Calculated properties

When N (elemental nitrogen) (P63/mmc) (at a pressure of 0.5 GPa) is calculated with rVV10, the lowest optical-branch frequency at the BZ center (negative for an imaginary mode) is -67.17 1/cm.

When Sr3PbO4 (Pm-3m) is calculated with SevenNet-0 (machine-learned potential), the lowest optical-branch frequency at the BZ center (negative for an imaginary mode) is -222.0 1/cm.

We ran DFT (PBEsol) on Pb3SnO6 (R-3) (at a pressure of 6 GPa) and found that its lowest optical-branch frequency at the BZ center (negative for an imaginary mode) is 55.67 1/cm.

When rhombohedral bismuth(III) telluride is calculated with HSE06+D3(BJ), the lowest optical-branch frequency at the BZ center (negative for an imaginary mode) is 44.06 1/cm.

When CrB-type scandium monosilicide (uniaxial strain ε = -2% along [010]) is calculated with DFT (r2SCAN), the lowest optical-branch frequency at the BZ center (negative for an imaginary mode) is 198.1 1/cm.

When YNi4In (F-43m) is calculated with PET-OMat-S (machine-learned potential), the lowest optical-branch frequency at the BZ center (negative for an imaginary mode) is 118.3 1/cm.

When Ir2Mg3 (P-3m1) is calculated with hybrid DFT (HSE06), the lowest optical-branch frequency at the BZ center (negative for an imaginary mode) is 92.56 1/cm.

We ran optPBE-vdW on BeCdSeTe (Pmm2) ((100) in-plane biaxial strain of +1%) and found that its lowest optical-branch frequency at the BZ center (negative for an imaginary mode) is 63.49 1/cm.

When Cd3HgZn2Te6 (Cm) (+3% (100) biaxial strain, out-of-plane dimension fixed) is calculated with hybrid DFT (HSE06), the lowest optical-branch frequency at the BZ center (negative for an imaginary mode) is 29.90 1/cm.

We ran PET-MAD-S 1.6 (machine-learned potential) on NaLiTa2S4 (P-3m1) and found that its lowest optical-branch frequency at the BZ center (negative for an imaginary mode) is 47.33 1/cm, its lattice thermal conductivity at 300 K, averaged over x, y and z is 8.513 W m⁻¹ K⁻¹, its phonon thermal conductivity perpendicular to the c-axis at 300 K is 11.44 W m⁻¹ K⁻¹, its c-axis phonon thermal conductivity κ_ph at T = 300 K is 2.657 W m⁻¹ K⁻¹ and its Tr(κ_L)/3 at 300 K with zero isotopic mass variance is 8.560 W m⁻¹ K⁻¹.

We ran DFT (r2SCAN) on Ga4AlN2As3 (R3m) and found that its lowest optical-branch frequency at the BZ center (negative for an imaginary mode) is 48.62 1/cm.

We ran DFT (PBEsol) on L1₂-ordered Pt3Ag and found that its lowest optical-branch frequency at the BZ center (negative for an imaginary mode) is 124.3 1/cm.

We ran DFT (PBEsol) on Mg3TaIr4 (P4/mmm) and found that its lowest optical-branch frequency at the BZ center (negative for an imaginary mode) is 99.97 1/cm, its phonon resistivity ρ_ph perpendicular to c at T = 300 K is 5.585 micro-ohm cm, its phonon-limited electrical resistivity ρ_c at 300 K is 3.327 micro-ohm cm, its λ is 0.113 and its 300 K electron mean free path is 36.93 nm.

When Ti2AlC (R-3m) ((11-20) in-plane biaxial strain of -1%) is calculated with PET-OMat-S (machine-learned potential), the lowest optical-branch frequency at the BZ center (negative for an imaginary mode) is 183.6 1/cm.

We ran DFT (PBEsol) on ZrTiSb2O (C2/m) and found that its lowest optical-branch frequency at the BZ center (negative for an imaginary mode) is 33.73 1/cm.

When 4H-germanium (P63/mmc) (uniaxial strain ε = -0.8% along [11-20]) is calculated with GFN1-xTB (tight binding), the lowest optical-branch frequency at the BZ center (negative for an imaginary mode) is 41.16 1/cm.